Compound  Case  Theory  Remark  Result
a-SiO2 slab with 4.1 surface OH per nm²  reaction Mo(CO)6 → Mo(CO)5* + CO at a full inhibitor layer of benzotriazole (bound by benzotriazole + OH* → C6H4N3* + H2O; 2.1 per nm²), less one molecule per cell,, lateral cell area 1.45 nm², under 10 Pa of gas  transition-state theory on rev-vdW-DF2//r2SCAN+rVV10  not checked against measurements; one patch of a glass that a learned potential made; the reference layer relaxed to a lower form; the slab has a lower form; with estimated vibrations  log10 of the net rate per site in s⁻¹, ignoring competing reactions (150 °C) -10.3; log10 of the net rate per site in s⁻¹, ignoring competing reactions (250 °C) -8.2; log10 of the net rate per site in s⁻¹, ignoring competing reactions (350 °C) -6.8
gas-phase reaction B(NEtMe)3 + H2S → B(NEtMe)2(SH) + HNEtMe  -  PBE0-D3(BJ)  not checked against measurements; the barrier from the reactants' complex may be much higher  activation enthalpy at 298 K (one step, from separated reactants) 66.8 kJ/mol; activation entropy at 298 K and 1 bar (one step, from separated reactants) -161 J/(mol K)
a shorted capacitor of polar (Pca21) Hf0.5Zr0.5O2 (001) between Ti-ended TiN(111) electrodes  8 cation planes thick, ordered alloy, rock-salt TiN strained to fit the film, abrupt single-domain model, polarization counted from cubic fluorite, with 1/2 O added for each outermost cation at its top interface  LDA on r2SCAN+rVV10 geometries  not checked against measurements  difference between the polarities in the two interfaces' mean electron barrier (polarized up minus down) 0.05 eV; energy difference between the polarities (polarized up minus down) 0.21 J/m²
a 3-atom W cluster on bare CoSi2(111), ending in a Si-Co-Si trilayer  -  r2SCAN+rVV10  this method missed its lab check; reactions weren't searched for, so a lower one may exist  energy of a form that breaks surface bonds, relative to the lowest intact form -1.67 eV
pristine Cu(111)  bis(ethylcyclopentadienyl)ruthenium adsorbed on a full inhibitor layer of 1-octanethiol (bound by OctSH → C8H17S* + ½ H2; 6.1 per nm²), less one molecule per cell,, A = 1.48 nm² per cell  r2SCAN+rVV10  -  shortest distance from the molecule's C to an inhibitor's H 2.61 Å; height of the precursor's Ru above the undisturbed layer's top heavy atom 2.3 Å; net Bader charge of the adsorbed molecule 0.01 e
(110)Si/SiO2 structure  Si atom (bonded to 3 O at 1.62 to 1.64 Å and 1 Si at 2.41 Å; 1.2 Å from the defect's centre; 4.0 Å into the amorphous SiO2 from the interface) at an O vacancy (charge 0; 3.4 Å into the amorphous SiO2 from the interface) in a stack  HSE06 ΔSCF  atoms' shifts narrowly missed their lab check; one small model of the interface; the frozen core made Si's shifts 12% too large in test molecules; includes this model's interface dipole  core-level Si 2p binding-energy shift (relative to the mean line inside the Si without the defect) 3.30 eV
NH3* on Ru(0001)  in-plane cell area 1.02 nm²  rev-vdW-DF2  -  work function (3.9 per nm²) 2.96 eV; mean Bader charge per adsorbate (3.9 per nm²) 0.05 e; work function (4.9 per nm²) 2.73 eV; mean Bader charge per adsorbate (4.9 per nm²) 0.02 e; work function (5.9 per nm²) 2.57 eV; mean Bader charge per adsorbate (5.9 per nm²) -0.01 e
OSG network (SiCOH) of composition Si22C22O33H66 with as many CH3 groups as silicon atoms  one Xe atom, single-cell bottleneck, center-to-nearest-atom distance 1.53 Å in the pristine glass, closest approach 2.87 Å between Xe and H  r2SCAN+rVV10  not checked against measurements; the glass is a bond-switching model; what the saddle joins is unconfirmed; one of the path's saddles is unconfirmed, so the barrier may be too low; a lower path may be missing; the top is approximate, as no saddle converged  barrier to permeation (highest point of the easiest path through the glass, relative to the free gas) 0.39 eV; barrier to diffusion (highest point of the easiest path through the glass, relative to the lowest site) 0.58 eV; zero-point correction to the barrier to permeation 0.01 eV